With r2SCAN + Kubo-Greenwood on PBEsol geometries, we obtain for randomly distributed substitutional Mo on Cu sites in cubic Cu (Fm$\bar{3}$m, #225) (12.0 defects per 100 lattice sites, initialized ferromagnetically, no phonons, orientationally averaged) (remark: this functional tends to overestimate metals' moments; relaxed without spin) a residual resistivity of one spin channel alone (spin parallel to the starting moments) of 280 μΩ cm and a residual resistivity of one spin channel alone (spin antiparallel to the starting moments) of 270 μΩ cm. Calculations on Ni$_{60}$Al$_{15}$O$_{25}$ as a non-crystalline solid (melt-quenched, FM initial guess, ions held fixed) with PBEsol + Kubo-Greenwood (remark: this method missed its lab check on glasses; its elements have begun to separate, so it may depend on the cell's size; a learned potential made the glass) yield a residual resistivity of one spin channel alone (spin parallel to the starting moments) of 450 μΩ cm and a residual resistivity of one spin channel alone (spin antiparallel to the starting moments) of 310 μΩ cm.